| formula | symmetry | theory | lowest optical phonon frequency at Γ (imaginary shown as negative) [1/cm] |
|---|---|---|---|
| Y2CBr2 | R-3m | PET-MAD-S 1.6+D3(BJ) (machine-learned potential) | 80.81 |